First-principles data

amorphous GaZnO_x (Ga/Zn = 1/5), Ga atom (bonded to 4 O; 3.03 Å from the defect) at an O vacancy holding one H (charge +1; as H on metal; the missing O was bonded to 2 Ga and 1 Zn; nearest metals Ga at 1.7 Å, Zn at 1.8 Å, Ga at 3.0 Å, Zn at 3.5 Å and Zn at 3.5 Å) by r2SCAN (remark: such values missed their lab check; a learned potential made the glass; includes a lasting rearrangement of the glass; the sign means little, as η is near 1) -> nuclear quadrupole coupling constant C_Q of ⁷¹Ga -12.2 MHz, EFG asymmetry parameter η 0.95